Calculated properties

perovskite CaTiO3 with 2 substitutional N_O and 1 V_O in 8 formula units, lowest-energy configuration found, zero stress, space group P1, pseudocubic axes with a ≤ b ≤ c
functional: r²SCAN+rVV10
remark: not checked against measurements
lattice constant a: 3.816 Å
lattice constant b: 3.819 Å
lattice constant c: 3.830 Å
volume per formula unit: 55.82 Å³
mean bond angle at the anions that join octahedra: 154.6 degrees
largest deviation of a cell angle from 90°: 0.6 degrees

cubic aluminum phosphide [F-43m, cubic], boron replacing aluminum at the intrinsic stacking fault on the (111) plane, q = 0
functional: r²SCAN (VASP)
remark: not checked against measurements
segregation energy (on the site nearest the fault plane, negative if bound): 0.033 eV
segregation energy (on the lowest site near the fault, negative if bound): -0.012 eV

the gas-phase dissociative ionization e⁻ + TaHCl2 → TaCl2⁺ + H + 2 e⁻
functional: PBE0-D3(BJ)//ωB97X-D3(BJ)
remark: not checked against measurements
thermochemical threshold energy at 0 K: 10.73 eV

methylated amorphous SiO2 with 2.8 Si-CH3/nm² and 1.4 OH/nm² (model of SiOCH), PCl3 adsorbed, supercell area 1.45 nm², p_gas = 10 Pa
functional: transition-state theory on HSE06-D3(BJ)//r²SCAN+rVV10
remark: not checked against measurements; one patch of a glass that a learned potential made; the slab may have a lower form
log10 of the equilibrium fractional coverage by the intact molecule, ignoring reactions (250 °C): -6.6